Calculated properties

CuCoHf2 (Fm-3m, #225) was studied in r²SCAN, where its volume per atom equals 16 A^3/atom.

the Heusler InZrAu2(331) surface was studied in r²SCAN, where its specific surface energy equals 1.1 J m⁻².